Simulation summary

[r2SCAN] baddeleyite (ZrO2), strontium incorporated on the zirconium sublattice adjacent to nitrogen incorporated on the oxygen sublattice (SrZr–NO), charge -1, on the O site with 3 Zr at 2.05 to 2.16 Å, atom: Zr with 6 O at 1.97 to 2.42 Å and 1 N at 2.13 Å, 2.1 Å from the defect: net Bader charge on Zr in the ground state = 2.56 e, Bader charge difference Δq of Zr (defective minus pristine crystal) = -0.10 e